DFT results

compound  system  functional  remark  log10 of the uptake rate ratio of Mo(110) to SiOCH at 150 °C
bare Mo(110) versus methylated amorphous SiO2 (a model of SiOCH), with 2.8 Si-CH3 and 1.4 OH per nm²  initial uptake of tricarbonyl(2,3-dimethylbutadiene)ruthenium with no inhibitor, precursor at 10 Pa  transition-state theory on optB88-vdW//r2SCAN+rVV10 (no better than guessing on published processes)  r2SCAN+rVV10 missed its lab check on sticking probabilities; first steps on ideal surfaces, not a film's selectivity; one patch of a glass that a learned potential made; the slab may have a lower form; this approach missed its lab check on selectivity; uptake on Mo(110) may be too high; uptake on SiOCH may be too low  10.5